r²SCAN predicts that monoclinic Y2Sc2Te3Se2S2 in P2/m has a volumetric mass density of 4.46 g cm⁻³, a formation energy with respect to competing phases of 95 meV/atom and a crystal binding energy relative to isolated atoms of 4.82 eV/atom.
r²SCAN gives trigonal ScMo2C2H in P-3m1 a volumetric mass density of 7.04 g cm⁻³, a formation energy with respect to competing phases of -14 meV/atom, a crystal binding energy relative to isolated atoms of 5.90 eV/atom and a total DOS at the Fermi energy of 0.41 per eV per atom.